* Ga7CuSr2 in P-4m2, #115: r2SCAN meta-GGA D(EF) 0.27 per eV per atom
* Sr3AuI3 in P21/m: r2SCAN+rVV10 D(EF) 0.13 per eV per atom
* NbNiIn in I4mm: r2SCAN meta-GGA D(EF) 0.80 per eV per atom
* B1 indium(II) selenide: r2SCAN meta-GGA D(EF) 0.51 per eV per atom
* Ga2Ni9Mn in P4/mmm, #123: r2SCAN meta-GGA D(EF) 0.57 per eV per atom
* MgLaSiH in P4/nmm, #129: r2SCAN meta-GGA D(EF) 0.029 per eV per atom
* ScZrPt4Ga2 in P-6m2: r2SCAN meta-GGA D(EF) 0.50 per eV per atom
* PtLi2H2 in Immm, #71: r2SCAN meta-GGA D(EF) 0.069 per eV per atom
* D022-scandium trialuminide in I4/mmm, #139: r2SCAN meta-GGA D(EF) 0.47 per eV per atom
* Al5ZnY6 in Cmmm, #65: r2SCAN meta-GGA D(EF) 0.35 per eV per atom
* SnAl5Sr3Ba2 in P-6m2, #187: r2SCAN meta-GGA D(EF) 0.36 per eV per atom
* RhRu4Zr5 in P4/mmm, #123: r2SCAN meta-GGA D(EF) 0.37 per eV per atom